First-principles data

[TPSS] MgZr2ScRu2 (I4/mmm, no. 139) (remark: doubtful: it includes the strain energy of another functional's geometry): energy relative to the I4mm order = -14.06 meV/atom
[DFT-LDA] SrRu2GeAs (Fmm2, no. 42), Fmm2 site ordering (remark: doubtful: it includes the strain energy of another functional's geometry): energy relative to the I4mm order = 0.879 meV/atom